Calculated properties

We ran DFT (PBEsol) on perovskite CaTiO3 with 2 In for Ti and 1 O vacancy in 8 formula units (lowest arrangement found, stress-free, space group P1) (remark: not checked against measurements) and found that its min. optical phonon freq. at Γ (39 atoms/cell, no NAC) is 70 cm⁻¹ and its highest zone-centre optical phonon frequency in the 39-atom cell without LO-TO splitting is 822 cm⁻¹. When the reaction Si-O + H2 → Si-H + H-O of one molecule with one Si-O bond in borosilicate glass with four B to 15 Si (modelled as Si30B8O72) (at one 1.63 Å bond picked for a low transition state and for a low product, with the attacked Si bonded to 4 O, and the leaving O to 1 B and 1 Si at an angle of 137° to the bond) is calculated with r2SCAN+rVV10 (remark: not checked against measurements; the glass is a bond-switching model), the relative energy ΔE of the reactant complex (free gas + empty glass = 0) is 0.07 eV. When IrCl(CO)3 adsorbed on Al/Ir-terminated IrAl(110) precovered with 5.9 CH3 per nm² (1.02 nm² cell) is calculated with RPBE//rev-vdW-DF2 (remark: the same calculation in rev-vdW-DF2 missed its lab check on clean surfaces; an adsorbed state may be short-lived; it may split as it lands), the change in adsorption energy relative to the clean surface (positive = weaker binding) is 1.07 eV. We ran HSE06 hybrid DFT on Be$_{\mathrm{Al}}$-Ca$_{\mathrm{Al}}$ in aluminum nitride (AlN) (charge -1, spin 1/2, about C1 symmetry, nucleus: Al with 4 N at 1.86 to 1.90 Å, 1.9 Å from the atom with the most spin) (remark: the isotropic part lacks core polarization) and found that its smallest-magnitude principal value of the ²⁷Al hyperfine tensor is -26.0 MHz, its intermediate-magnitude principal value of the ²⁷Al hyperfine tensor is -28.0 MHz and its aluminum-27 A-tensor principal value with the largest magnitude is -28.5 MHz. When the recoil ejection of Al from the surface of initially clean Al(111) with 29.0 F atoms added per nm² (kick along the outward normal to the Al atom, which has 6 Al-F and 3 Al-Al bonds to the surface and lies 0.98 Å below the highest atom, 0.83 nm² cell at 0 K) is calculated with r2SCAN molecular dynamics (remark: this method missed its lab check on differences between elements' cohesive energies; it probably has to squeeze past another atom; from the kinematics of one elastic head-on hit from behind, so not a sputtering threshold), the minimum He projectile energy E$_{min}$ for the threshold recoil is 49.2 eV, the minimum Ne projectile energy E$_{min}$ for the threshold recoil is 22.6 eV, the minimum Ar projectile energy E$_{min}$ for the threshold recoil is 23.0 eV, the minimum Kr projectile energy E$_{min}$ for the threshold recoil is 30.0 eV, the minimum Xe projectile energy E$_{min}$ for the threshold recoil is 39.1 eV and the threshold incident electron energy E$_{th}$ for knock-on ejection is 223 keV. We ran r2SCAN+rVV10 on the ligand transfer F* + SiCl2(CH3)2 → Cl* + SiFCl(CH3)2, which hands Cl to a top Zr atom (originally bonded to 6 F) on (-111) crystal plane of beta-phase ZrF$_{4}$, as a surface (A = 1.80 nm² per surface cell) and found that its product-state length of the new Cl-Zr bond is 2.33 Å. When O substituting for Sb at the Ga core of a 90° Shockley partial in cubic gallium antimonide (GaSb) (F-43m, No. 216) (Burgers vector 1/6⟨112⟩, line along ⟨110⟩, glide plane (111), core structure: glide set, with the double-period reconstruction, one defect per 17.3 Å of line) is calculated with r2SCAN meta-GGA, the O nearest-neighbour distance at the dislocation core (q = +1) is 1.95 Å, the Löwdin atomic charge of O at the dislocation core (defect charge state +1) is -0.68 e, the separation between the most favourable binding site and the centre of the dislocation core in charge state +1 is 2.8 Å and the percentage excess in Voronoi volume, in the pristine core, at its preferred site in charge state +1 is -0.4 %. We ran r2SCAN+rVV10 on the band of the O-H stretch of weakly hydrogen-bonded OH bonded to Si (the higher in wavenumber of 2 such; 2 modes per cell) at the reacting site before the step Mo(CO)6 → Mo(CO)5* + CO on α-cristobalite SiO2(101) with 4.9 single silanols per nm² (1.6 nm² cell) (remark: such values missed their lab check in r2SCAN+rVV10; rough for a hydrogen-bonded group) and found that its anharmonicity-corrected wavenumber (Morse model) is 3582 cm⁻¹. We ran rev-vdW-DF2 on Rh(100) with adsorbed AlF$_{2}$ (remark: this method missed its lab check) and found that its ΔE$_{f}$ (vs. Al(s), HF(g), H$_{2}$(g)) is -4.18 eV. When an O atom (of a hydroxyl; neighbours Ga at 1.85 Å (which has 4 O), Ga at 2.14 Å (5 O); H at 0.992 Å; 0.99 Å from the defect) at interstitial H (charge +1; as a hydroxyl; nearest metals Ga at 2.3 Å, Ga at 2.6 Å, In at 2.8 Å, In at 3.1 Å and In at 3.1 Å) in InGaZnO$_{4}$ (amorphous, quench rate = 3 K/ps) (broadened by 1 eV, energy scale aligned to the experimental peak of ZnO) is calculated with r2SCAN with a full core hole (remark: such values missed their lab check; a learned potential made the glass), the oxygen K-edge photoabsorption onset (defined by σ reaching 0.25 Mb) is 533.24 eV, the normalized first moment of the O K-edge XAS spectrum over 528–548 eV is 539.56 eV, the O K-edge NEXAFS peak position (1st of 2) is 537.7 eV and the absorption peak position E$_{peak}$ at the O K edge (peak 2 of 2) is 539.7 eV. When a surface Ti atom (bonded to 6 Si, and to C of the adsorbate; 0.1 Å above the adsorbate-free surface's top heavy atom) beside reacted Mo(CO)6 (split into C6MoO5 (on Si and Ti) and O (on Si and Ti)) on bare TiSi$_{2}$ (001) substrate (C54 phase) (areal coverage of 0.64 per square nanometer) is calculated with PBEsol ΔSCF on r2SCAN+rVV10 geometries (remark: its lab check passed, but had no case like this; the thin slab distorts; the surface is metastable, as it has a lower form; its calibration, in a metal, may not carry over; other products may be lower), the Ti 2p3/2 binding energy (referenced to the Fermi level, calibrated to one measured line) is 454.02 eV. When a vacancy of Ti in rutile TiO2 (P42/mnm) (net spin 1 μB at charge -3 and 0 μB at charge -4) is calculated with HSE06 + one-dimensional multiphonon theory (remark: one charge is never the lowest (negative U); an unsure charge correction; depends on the cell's size; such values missed their lab check badly, and real capture can be far faster), the σ$_{n}$(T = 300 K) for direct multiphonon capture of an electron at a defect of charge -3 is 4.9e-21 cm², the σ$_{n}$(T = 150 K) for direct multiphonon capture of an electron at a defect of charge -3 is 5.4e-22 cm², the σ$_{n}$(T = 450 K) for direct multiphonon capture of an electron at a defect of charge -3 is 3.2e-20 cm², the direct multiphonon electron capture coefficient at 300 K for the defect in charge state -3 is 6.1e-14 cm³/s and the activation energy of the electron capture cross-section near 300 K, charge state -3 is 0.11 eV.